DFT results

compound	symmetry	case	method	cell volume per atom [A^3/atom]
TaWCo6	P4/mmm	-3.6% uniaxial strain along [110]	PET-OMat-S (machine-learned potential)	11.6